DFT results

Task: estimate the the study of adsorption in BEEF-vdW (on RPBE's structures) result for the (101̄0) surface of millerite (nickel monosulfide) (space group R3m) (slab: large).
Answer: BEEF-vdW ensemble uncertainty in the S adsorption energy 0.26 eV